Calculated properties

formula	symmetry	case	method	result
Ti3C2N	#71	(103)-oriented surface	DFT (PBEsol)	work function φ 3.80 eV
orthorhombic perovskite CaMnO3	-	(121)-oriented surface	r2SCAN meta-GGA	E_surf 1.33 J/m^2
Zr2Hg3In3 intermetallic	#47	-	r2SCAN+rVV10	volume per atom 21.2 Å³/atom
Ti4O5 (titanium oxide)	#87	-	DFT (PBEsol)	mass per unit volume 5.10 g cm⁻³; formation energy ΔE_cp relative to the most competing phases 39 meV per atom; DOS at E_F 0.39 per eV per atom
Ca3Ga2N4 (calcium gallium nitride)	#142	-	r2SCAN meta-GGA	volume per atom 13.8 Å³/atom
CaGe4O9	#150	-	r2SCAN meta-GGA	mean specific surface energy of the Wulff polyhedron 0.79 J/m^2; percentage area of the main crystallographic form in the equilibrium habit 84 %; flatness of the Wulff construction 1.371; elongation of the Wulff polyhedron 1; Wadell sphericity of the Wulff polyhedron 0.90; formation energy E_f of 5 nm NPs -1.950 eV/atom
Mg8AlSb7F40	#1	-	r2SCAN meta-GGA	bulk modulus 47 GPa
wurtzite SiC	-	Sn-on-Si substitution	the study of a defect (r2SCAN, against HSE06's band edges)	ΔE_f of the defect at midgap under optimal growth conditions for its formation 2.48 eV